DFT results

Compound	Space group	Functional	Conduction-band effective mass [mₑ]
Mg2In2S5	P-3m1	r²SCAN+rVV10	0.24
Ba2LaGaS5	P-1	r²SCAN+rVV10	0.70
selenium (Se)	P2_12_12_1	r²SCAN+rVV10	1.30
NaHgAuS2	Pccm	r²SCAN+rVV10	0.48
Sr4SbPO	I4mm	r²SCAN+rVV10	0.30
SrCaAuP	F-43m	DFT (r2SCAN)	0.18
barylite-1O (BaBe2Si2O7)	-	DFT (r2SCAN)	0.46
Tl2TiBr2F4	I4/mmm	DFT (r2SCAN)	10.00
C15H16N2O5S	P-1	r²SCAN+rVV10	20.00
V2O(PO4)2	Pnma	r²SCAN+U	47.00
GeB2S4	Cccm	DFT (r2SCAN)	0.89
CuScSnS3	P2_1/m	DFT (r2SCAN)	1.10